## niobium vanadium oxide (NbV$_3$O$_{10}$) (space group No. 6)
r2SCAN+D3(BJ) results
remark: doubtful: the cell and its end members may not have kept one structure
energy of mixing from V2O5 and Nb2O5 in the Pmmn structure: 16.84 meV/atom

## KClF$_6$ (space group No. 148), (11$\bar{2}$0) slab, 3.7 Å slab
hybrid DFT (HSE06) results
remark: doubtful
ionization energy: 8.7 eV

## ordered Ge$_{0.8}$Si$_{0.2}$ (space group No. 12), (100) slab, 5.7 Å film with H-terminated surfaces
DFT (r2SCAN) results
ionization energy: 5.1 eV

## La-Rh-Ga compound LaRhGa$_3$ (space group No. 107), neutral rhodium-on-gallium antisite (Rh$_{\mathrm{Ga}}$) (5-fold site), supercell size: 25 atoms
DFT (r2SCAN) results
mean outward shift of the defect site's first shell of neighbours: -0.001 Å
largest shift of a host atom: 0.143 Å

## Nb-Pt compound NbPt, (100) film, approx. thickness 9 Å, Ta instead of the outermost Nb
optB88-vdW results
calculated band gap: 0.0 eV

## ordered Ga$_{0.5}$Al$_{1.5}$NP (space group No. 8), (010) slab, 6.9 Å slab
DFT (LDA) results
remark: doubtful: it includes the strain energy of another functional's geometry
surface energy: 0.6 J/m2

## SrCO$_3$ (space group No. 40)
MACE-MPA-0 (machine-learned potential) results
lowest optical phonon at the zone centre (negative if imaginary): 60.81 cm⁻¹

## ordered HgSe$_{0.5}$Te$_{0.5}$ (space group No. 122), sulfur replacing tellurium (S$_{\mathrm{Te}}$), 1 of 8 replaced
DFT (r2SCAN) results
calculated gap between filled and empty levels: 0.000 eV

## zirconium selenide (Zr$_2$Se) (space group No. 194), tellurium replacing selenium (Te$_{\mathrm{Se}}$), 1 of 8 replaced
PET-OMat-S (machine-learned potential) results
substitution energy: 1.3 eV

## Mo-Ni-Pd-Zn compound Mo$_2$Ni$_{11}$PdZn$_2$ (space group No. 139)
PET-OMat-S (machine-learned potential) results
volume: 12 Å³/atom

## Ta4CoSi (space group P4/mcc), neutral Ta vacancy, 24-atom cell
r2SCAN-L results
density of states within about 0.4 eV of the Fermi level: 0.780 states/eV per atom

## U-Ni-Sn compound U$_2$Ni$_2$Sn (space group No. 127)
HISS results
net magnetic moment: 0.8 μB/atom